Calculated properties

V at the coincidence interface between Cu(111) and bcc Ta(110), 1 solute per 0.78 nm², 14:10 surface unit cell match, twist angle 10.2°, Ta strain 3.1% and -2.7% by r2SCAN meta-GGA (remark: not checked against measurements; an idealized interface, with no sites tried inside the Ta; the conductor would break within itself first) -> E_seg^FS, solute from a bulk substitutional site in Cu to the Cu fracture surface (negative = binding) 0.00 eV
Na at the fcc Cu Σ5 (310)[001] symmetric tilt GB, 0.81 nm² per solute atom by r2SCAN meta-GGA (remark: not checked against measurements) -> segregation energy to the free surface, referenced to a substitutional solute in bulk Cu, without solute migration to another surface site after cleavage (negative favours segregation) -2.24 eV
Cr at the coincidence-site interface formed by joining Cu(111) to Ru(0001), 1 solute per 0.72 nm², 13:12 surface unit cell match, twist angle 16.1°, Ru strain -2.7% and -2.7% by r2SCAN meta-GGA (remark: not checked against measurements; an idealized interface, with no sites tried inside the Ru; the conductor would break within itself first) -> E_seg^FS, solute from a bulk substitutional site in Cu to the Cu fracture surface (negative = binding) -0.10 eV